Task: estimate the r²SCAN result for ScNiCu4 (F-43m, cubic).
Answer: G 52.3 GPa, tensile modulus 140 GPa, lateral contraction ratio ν 0.34, mass per unit volume 7.68 g/cc, B 145 GPa and elastic anisotropy (universal index) 0.00

Q: What does r²SCAN give for Mg3MnN4 (Pmn21, orthorhombic)?
A: The G is 53.2 GPa, the tensile modulus is 141 GPa, the lateral contraction ratio ν is 0.32, the mass per unit volume is 3.19 g/cc, the B is 133 GPa and the elastic anisotropy (universal index) is 0.08.

Q: What does r2SCAN+rVV10 give for Ba4SeS3 (Cmmm, orthorhombic)?
A: The G is 25.7 GPa, the tensile modulus is 64.9 GPa, the lateral contraction ratio ν is 0.26, the mass per unit volume is 4.49 g/cc, the B is 45.0 GPa and the elastic anisotropy (universal index) is 1.0.

Q: What does r2SCAN+U give for Sr3NiScO6 (C2/c, monoclinic)?
A: The G is 65.2 GPa, the tensile modulus is 166 GPa, the lateral contraction ratio ν is 0.27, the mass per unit volume is 5.27 g/cc, the B is 121 GPa and the elastic anisotropy (universal index) is 0.63.

Task: estimate the r²SCAN result for MgGaAlO4 (P4122, tetragonal).
Answer: G 117 GPa, tensile modulus 294 GPa, lateral contraction ratio ν 0.26, mass per unit volume 4.55 g/cc, B 206 GPa and elastic anisotropy (universal index) 0.51

Task: estimate the r²SCAN result for MgCu2In (Fm-3m, cubic).
Answer: G 43.4 GPa, tensile modulus 113 GPa, lateral contraction ratio ν 0.30, mass per unit volume 7.09 g/cc, B 94.1 GPa and elastic anisotropy (universal index) 3.1

Q: What does r²SCAN give for Mg2ZrFeRh4 (P4/mmm, tetragonal)?
A: The G is 82.1 GPa, the tensile modulus is 212 GPa, the lateral contraction ratio ν is 0.29, the mass per unit volume is 8.42 g/cc, the B is 167 GPa and the elastic anisotropy (universal index) is 0.02.

Task: estimate the r²SCAN result for Sc2InP (R-3m, rhombohedral).
Answer: G 41.2 GPa, tensile modulus 104 GPa, lateral contraction ratio ν 0.26, mass per unit volume 4.46 g/cc, B 73.0 GPa and elastic anisotropy (universal index) 1.1

Task: estimate the r²SCAN result for Cr3Pd7 (C2/m, monoclinic).
Answer: G 61.4 GPa, tensile modulus 163 GPa, lateral contraction ratio ν 0.33, mass per unit volume 10.1 g/cc, B 162 GPa and elastic anisotropy (universal index) 0.88

Q: What does r2SCAN+rVV10 give for zinc hydrazinecarboxylate (ZnC2O4N4H6) (Pc, monoclinic)?
A: The G is 16.3 GPa, the tensile modulus is 41.4 GPa, the lateral contraction ratio ν is 0.27, the mass per unit volume is 2.58 g/cc, the B is 25.1 GPa and the elastic anisotropy (universal index) is 1.2.

Q: What does r2SCAN+rVV10 give for C22H34MnN6O12 (P-1)?
A: The G is 9.1 GPa, the tensile modulus is 24.0 GPa, the lateral contraction ratio ν is 0.32, the mass per unit volume is 1.62 g/cc, the B is 20.6 GPa and the elastic anisotropy (universal index) is 1.6.

Q: What does r²SCAN give for Sc3PtGaAl2Ge2 (Amm2, orthorhombic)?
A: The G is 66.0 GPa, the tensile modulus is 165 GPa, the lateral contraction ratio ν is 0.25, the mass per unit volume is 6.33 g/cc, the B is 111 GPa and the elastic anisotropy (universal index) is 0.42.